DFT results

crystal, space group, system, theory, remark, upper cutoff frequency for 50% of the cumulative phonon thermal conductivity [THz], phonon MFP at 50% thermal conductivity accumulation [nm]
w-AlN, -, "vanadium replacing Al, neutral defect with 2 unpaired electrons, concentration 1 × 10²⁰ cm⁻³, T = 300 K, RTA", r²SCAN + T-matrix and Boltzmann transport, this method missed its lab check; leaves out scattering by the defect's spin or reorientation, 3.6, 440
beta-Si3N4, P63/m, "Fe on Si's site, charge -1, 5 unpaired electrons, no free-carrier scattering, 1e20 defects/cm³, 300 K, relaxation-time approximation", r²SCAN + T-matrix and Boltzmann transport, this method missed its lab check on dopants that give free carriers; the defect's scattering is probably a little low; leaves out scattering by the defect's spin or reorientation; this method makes the pure crystal's conductivity far too high, 3.2, 430
zinc-blende GaP, -, "interstitial Si (Si_i), BTE-RTA, T = 300 K, q = +2, n_def = 1e20 cm⁻³, carrier-phonon scattering not included", r²SCAN + T-matrix and Boltzmann transport, this method missed its lab check on dopants that give free carriers; the defect's scattering is probably a little low, 1.7, 720
wurtzite GaN, -, "Hf replacing Ga (Hf_Ga), BTE-RTA, T = 300 K, q = +1, n_def = 1e20 cm⁻³, carrier-phonon scattering not included", HSE06 (partly with r²SCAN force constants) + T-matrix and Boltzmann transport, "the same calculation in r2SCAN missed its lab check on dopants that give free carriers; the defect's scattering is probably a little low; from a small supercell, whose images affect the defect strongly", 2.1, 420
ZnInGaO4, R3m, "interstitial Fe, ordered model, charge +3, 5 unpaired electrons, no free-carrier scattering, 1e20 defects/cm³, 300 K, relaxation-time approximation", HSE06 (partly with r²SCAN force constants) + T-matrix and Boltzmann transport, "the same calculation in r2SCAN missed its lab check on dopants that give free carriers; the defect's scattering is probably a little low; leaves out scattering by the defect's spin or reorientation; the real, disordered material conducts heat much less well", 1.2, 360
zinc-blende SiC, -, "vanadium replacing Si, BTE-RTA, T = 300 K, q = +1, n_def = 1e20 cm⁻³, carrier-phonon scattering not included", HSE06 (partly with r²SCAN force constants) + T-matrix and Boltzmann transport, "the same calculation in r2SCAN missed its lab check on dopants that give free carriers; the defect's scattering is probably a little low; may not be converged in the phonon mesh; from a small supercell, whose images affect the defect strongly", 3.5, 970
rutile SnO2, -, "O vacancy, BTE-RTA, T = 300 K, q = +2, n_def = 1e20 cm⁻³, carrier-phonon scattering not included", HSE06 (partly with r²SCAN force constants) + T-matrix and Boltzmann transport, the same calculation in r2SCAN missed its lab check on dopants that give free carriers; the defect's scattering is probably a little low; a lower structure may have been missed; this charge state may not be the stable one, 2.6, 68
zinc-blende InP, F-43m, "Si on P's site, charge -1, no free-carrier scattering, 1e20 defects/cm³, 300 K, relaxation-time approximation", HSE06 (partly with r²SCAN force constants) + T-matrix and Boltzmann transport, the same calculation in r2SCAN missed its lab check on dopants that give free carriers; the defect's scattering is probably a little low; the change in the bonds probably reaches beyond the atoms calculated, 1.4, 650
diamond cubic Si, Fd-3m, "substitutional Ga (Ga_Si), BTE-RTA, T = 300 K, q = -1, n_def = 1e20 cm⁻³, carrier-phonon scattering not included", PBEsol (partly with r²SCAN force constants) + T-matrix and Boltzmann transport, the same calculation in r2SCAN missed its lab check on dopants that give free carriers, 1.6, 1400
beta-Ga2O3, C2/m, "interstitial Li (Li_i), BTE-RTA, T = 300 K, q = +1, n_def = 1e20 cm⁻³, carrier-phonon scattering not included", HSE06 (partly with r²SCAN force constants) + T-matrix and Boltzmann transport, the same calculation in r2SCAN missed its lab check on dopants that give free carriers; the defect's scattering is probably a little low, 2.1, 77
sapphire (Al2O3), -, "As replacing O (As_O), charge state +5, off-site As (interstitial–vacancy-like), free-carrier scattering neglected, defect concentration 1×10²⁰ cm⁻³, 300 K, RTA", r²SCAN + T-matrix and Boltzmann transport, this method missed its lab check on dopants that give free carriers; the defect's scattering is probably a little low, 4.2, 33
MgO, Fm-3m, "interstitial Zn (Zn_i), BTE-RTA, T = 300 K, q = +2, n_def = 1e20 cm⁻³, carrier-phonon scattering not included", HSE06 (partly with r²SCAN force constants) + T-matrix and Boltzmann transport, the same calculation in r2SCAN missed its lab check on dopants that give free carriers; the defect's scattering is probably a little low, 6.3, 23
cubic GaAs, -, "Re replacing Ga (Re_Ga), defect charge q = 0, n_def = 1 × 10^20 cm^-3, T = 300 K, RTA solution", PBEsol (partly with r²SCAN force constants) + T-matrix and Boltzmann transport, "the same calculation in r2SCAN missed its lab check; from a small supercell, whose images affect the defect strongly", 1.4, 190
zinc-blende BP, -, "Sn replacing B (Sn_B), BTE-RTA, T = 300 K, q = +1, n_def = 1e20 cm⁻³, carrier-phonon scattering not included", PBEsol (partly with r²SCAN force constants) + T-matrix and Boltzmann transport, "the same calculation in r2SCAN missed its lab check on dopants that give free carriers; from a small supercell, whose images affect the defect strongly", 5.9, 99
cubic BAs, F-43m, "interstitial Ta (Ta_i), BTE-RTA, T = 300 K, q = +1, n_def = 1e20 cm⁻³, carrier-phonon scattering not included", r²SCAN + T-matrix and Boltzmann transport, this method missed its lab check on dopants that give free carriers, 1.1, 1300
zinc-blende Ge0.5Si0.5, -, "P replacing Si (P_Si), modeled as ordered, q = +1 defects at 1E20/cm³, 300 K, single-mode relaxation-time approximation, no phonon scattering by electrons or holes", r²SCAN + T-matrix and Boltzmann transport, "this method missed its lab check on dopants that give free carriers; the real, disordered material conducts heat much less well", 2.0, 840